Computed values

compound  space group  case  method  CBM effective mass [mₑ]
Cl4 Mg1 Zn1  C2/m  +3.6% biaxial strain in the (100) plane  PBE+D3(BJ)  0.46